First-principles data

SCAN+rVV10 predicts that Ag$_{2}$Al [Cmmm, #65] (remark: doubtful: it relaxed to a cell whose proportions differ from the given one's by over 8%) has a density of states within about 0.2 eV of the Fermi level of 0.207 states/eV per atom. r2SCAN+rVV10 gives ScNi$_{2}$P$_{2}$ [P$\bar{3}$m1, #164] a density of states within about 0.2 eV of the Fermi level of 0.768 states/eV per atom. PBEsol predicts that Mg2Sc2Cu3Zn [P-4m2] has a density of states within about 0.2 eV of the Fermi level of 0.631 states/eV per atom, a shear modulus (Hill average) of 42.64 GPa, a Young's modulus (Hill average) of 109.6 GPa, an elastic constant C11 of 156.2 GPa, an elastic constant C12 of 30.41 GPa and an elastic constant C13 of 68.93 GPa. PBEsol gives EuLaPd$_{2}$Sb$_{2}$ [P$\bar{3}$m1, #164] a density of states within about 0.2 eV of the Fermi level of 1.865 states/eV per atom, a spin polarisation near the Fermi level of 81.83 %, a shear modulus (Hill average) of 29.01 GPa, a Young's modulus (Hill average) of 77.04 GPa, an elastic constant C11 of 152.2 GPa and an elastic constant C12 of 104.6 GPa.